W2S3Se (#156) by PBE0@PBE => calculated Eg^dir 2.606 eV
InGa2P3 (#146) by GGA-PBE => calculated Eg^dir 1.031 eV
rutile SnO2, +1.5% biaxial strain in the (001) plane by HSE06@PBE => calculated Eg^dir 2.207 eV; vs measured: SnO2 (P42/mnm): band gap 3.6 eV (n-type)
Bi2ScAlO6 (P4/mmm), at 4 GPa by GGA-PBEsol => calculated Eg^dir 0.997 eV